Simulation summary

With r2SCAN, we obtain for LaRhIn₅ (P4/mmm, No. 123) a G of 42 GPa and a Young's modulus E of 105 GPa.
Calculations on Ga on As's site in Sb3AsS6 (Pmc21) with r2SCAN+rVV10, against HSE06's band edges yield an acceptor ionization energy ΔE_A from the valence band edge of 1.37 eV and a depth ΔE of the deepest defect level from the closer of E_c and E_v of 0.07 eV.
With r2SCAN, we obtain for a (100) slab of CeAu₂Al₂ (P4/nmm, No. 129) a specific surface energy of 1.29 J/m^2.
Calculations on ikunolite (Bi₄S₃) with r2SCAN+D4 yield an equilibrium crystal shape (ECS) elongation of 1, a Wulff shape flatness of 2.62, a percentage area of the main crystallographic form in the equilibrium habit of 57 %, a weighted surface energy of the Wulff shape of 0.29 J/m^2, a formation energy E_f of 5 nm NPs of -0.200 eV/atom and a sphericity of the equilibrium crystal shape of 0.78.
Calculations on PbNiF₄ (P2₁/c, No. 14) with r2SCAN yield a formation enthalpy of -2.41 eV/atom.
Calculations on the (103) surface of Cd4TeS3 (I-42m) with r2SCAN+rVV10 yield a specific surface energy of 0.65 J/m^2.
With RPA, on RPBE's structures, we obtain for a (0001) slab of Ag₆Au₇ (R-3m, No. 166) an OH adsorption energy E_ads calculated within the random-phase approximation (RPA) of 0.36 eV.
Calculations on PtC₈S₄F₁₂ (P2₁/c, No. 14) with r2SCAN+rVV10 yield a density ρ of 3.06 g/cm^3, a signed distance to the hull of all other phases (positive above) of 162 meV/atom and a cohesion energy of 4.74 eV/atom.